Calculated properties

At the PBEsol level, Ca on Ga's site in wurtzite GaN (space group P63mc) (charge -1) shows a Ca self-force constant along the softest principal axis of 12.8 eV/Å², an intermediate principal on-site spring constant k_mid of calcium of 15.1 eV/Å² and an on-site force constant of Ca along the stiffest direction of 15.1 eV/Å².
According to r2SCAN, calcium incorporated on the zinc sublattice in GaInZnO₄ (space group R3m) (ordered model, neutral) has a Ca self-force constant along the softest principal axis of 12.1 eV/Å², an intermediate principal on-site spring constant k_mid of calcium of 12.1 eV/Å² and an on-site force constant of Ca along the stiffest direction of 15.7 eV/Å².
At the HSE06 level, calcium incorporated on the silicon sublattice in 3C-SiC (charge +1, 3 unpaired electrons) (remark: from a small supercell, whose images affect the defect strongly) shows a Ca self-force constant along the softest principal axis of 11.4 eV/Å², an intermediate principal on-site spring constant k_mid of calcium of 11.5 eV/Å² and an on-site force constant of Ca along the stiffest direction of 11.5 eV/Å².
According to HSE06, calcium incorporated on the tin sublattice in rutile SnO₂ (space group P4₂/mnm) (charge -2) has a Ca self-force constant along the softest principal axis of 9.1 eV/Å², an intermediate principal on-site spring constant k_mid of calcium of 15.1 eV/Å² and an on-site force constant of Ca along the stiffest direction of 18.0 eV/Å².
According to r2SCAN, calcium incorporated on the indium sublattice in ZB InP (charge -1) has an isotropic on-site force constant of Ca of 7.1 eV/Å².
At the HSE06 level, calcium incorporated on the silicon sublattice in beta-Si₃N₄ (charge -2) (remark: its small supercell probably lowers the symmetry) shows a Ca self-force constant along the softest principal axis of 15.2 eV/Å², an intermediate principal on-site spring constant k_mid of calcium of 18.7 eV/Å² and an on-site force constant of Ca along the stiffest direction of 24.1 eV/Å².